Computed values

* WTiIr2O8 (space group Cmm2): r2SCAN maximum first-shell bond length around oxygen 2.083 Å
* wolframite-type ZnWO4, -1% isotropic strain within the (010) plane: HSE06 maximum first-shell bond length around oxygen 2.131 Å, lattice strain perpendicular to the (010) planes 1.119 %